Simulation summary

Task: estimate the transition-state theory on r²SCAN+rVV10 result for the reaction Si-H* + BCl3 → Si-BCl2* + HCl (ligand exchange on a hydrogen-ended surface) on Si(111), with one H on each top Si atom (1.15 nm² cell) (remark: not checked against measurements).
Answer: lg(k/s⁻¹) for passage over the barrier from the adsorbed state at 300 °C -1.0 and lg(k/s⁻¹) for passage over the barrier from the adsorbed state at 400 °C 0.9

Q: What does transition-state theory on r²SCAN+rVV10 give for the reaction O-H* + SiH3Me → O-SiH2Me* + H2 (first ligand exchange) on amorphous SiO$_{2}$ with a surface OH density of 4.1 nm⁻² (periodic cell with a 1.45 nm² cross section) (remark: this method missed its lab check on barriers; one patch of a glass that a learned potential made)?
A: The lg(k/s⁻¹) for passage over the barrier from the adsorbed state at 300 °C is -0.8 and the lg(k/s⁻¹) for passage over the barrier from the adsorbed state at 400 °C is 0.9.

Task: estimate the transition-state theory on rev-vdW-DF2//r²SCAN+rVV10 result for the reaction SiH3CH3(g) → SiH2CH3* + H* (dissociative adsorption) at the two atoms of one dimer (bare Si and bare Si) on bare Si(001)-2×1 surface with one Ge atom occupying the closest equivalent top-layer position that has no bond to the site (2.36 nm² slab cell) (remark: r2SCAN+rVV10 missed its lab check on barriers).
Answer: common logarithm of the rate constant in s⁻¹ for the adsorbed reactant to cross the barrier at 800 °C 10.5 and common logarithm of the rate constant in s⁻¹ for the adsorbed reactant to cross the barrier at 1000 °C 10.8